Computed values

DD-RSH-CAM predicts that the Pt interstitial (Ptᵢ) in ferroelectric LiO₃Ta in R3c, no. 161 (remark: a lower state may be missing; a further charge may be stable; the carriers may be the host's own; a charge may not be stable; the guest may have taken a host atom's site; this method missed its lab check) has a most positive thermodynamically stable charge state of 6 e. DFT (r2SCAN) gives an In atom (bonded to 6 O; 3.38 Å from the defect) at an O vacancy holding two H (charge 0; as two H on metals; the missing O was bonded to 3 In and 1 Ga; nearest metals In at 1.9 Å, In at 2.1 Å, Ga at 2.4 Å, In at 2.5 Å and In at 3.9 Å) in amorphous indium-gallium oxide (1:1 In:Ga) (remark: such values missed their lab check, which had only other elements; a learned potential made the glass) a ¹¹⁵In quadrupolar coupling constant C_Q of 109 MHz and a quadrupole asymmetry parameter η of 0.69. G0W0@ωB97X-D3(BJ)//ωB97X-D3(BJ) predicts that gaseous Ru(iPrCp) (name: (isopropylcyclopentadienyl)ruthenium) (remark: not checked against measurements) has a binding energy of occupied level 13, counted from the highest, with levels of like energy grouped of 12.8 eV, a binding energy of occupied level 14, counted from the highest, with levels of like energy grouped of 13.1 eV, a binding energy of occupied level 15, counted from the highest, with levels of like energy grouped of 13.6 eV, a binding energy of occupied level 16, counted from the highest, with levels of like energy grouped of 13.8 eV, a binding energy of occupied level 17, counted from the highest, with levels of like energy grouped of 14.3 eV and a binding energy of occupied level 18, counted from the highest, with levels of like energy grouped of 14.6 eV. rev-vdW-DF2 predicts that the band of the bend of OH bonded to Hf and Si (one mode per cell) at the reacting site before the step O-HfCl3* + MeNH2 → O-HfCl2(NHMe)* + HCl (earlier: HfCl4 binds at O-H and loses Cl as HCl) on low-cristobalite SiO₂(101) (single-silanol coverage: 4.9 nm⁻²) (simulation cell of 1.6 nm²) (remark: such values missed their lab check in r2SCAN+rVV10) has a ν̃_harm of 1124 cm⁻¹.